Calculated properties

compound; symmetry; system; functional; remark; result
ordered Fe₂Ga₀.₅Al₂.₅; P4/mmm; (110) facet, 8.2 Å thick layer; PBEsol+DMFT; -; calculated VBM–CBM gap 0.00 eV
Ta₃W; P4/mmm; neutral vacancy on the Ta sublattice (next to 8 Ta), in the tungsten-rich limit, using a cell of 32 atoms; r2SCAN+SOC; doubtful: it includes the strain energy of another functional's geometry; ΔEf 2.77 eV
HfZrV₂C₃N; P2/m; -; r2SCAN+SOC; doubtful: it includes the strain energy of another functional's geometry; excess enthalpy over a mechanical mixture of R3̄m Hf₂V₂C₃N and R3̄m Zr₂V₂C₃N 1.304 meV/atom
IrCo₂Ni; I4̄m2; neutral vacancy on the Ir sublattice, vs. pure elements, 32 atoms/cell; r2SCAN+rVV10; doubtful: it includes the strain energy of another functional's geometry; ΔEf 2.24 eV
Ge3Sb2SeTe5; P1; Sn substituting for Ge (site 2 of 3), 1 in 9; r2SCAN+rVV10; doubtful; DOS within ~0.4 eV of EF 0.224 states/eV per atom
W3SeS4Te; Cm; -; PET-OMat-S+D3(BJ) (machine-learned potential); -; cell volume per atom 19.3 Å³/atom
Hf₂ZrS₄Se₂; P3m1; neutral S self-interstitial, 36-site supercell; CAM-B3LYP; -; "calculated widest band gap in the vicinity of the Fermi level 3.855 eV; calculated energy gap between occupied and unoccupied states 3.855 eV"
Mg₂NiCu₃; R3̄m; neutral vacancy on the Mg sublattice, 24-site supercell; DFT-PBEsol; -; DOS within ~0.4 eV of EF 0.429 states/eV per atom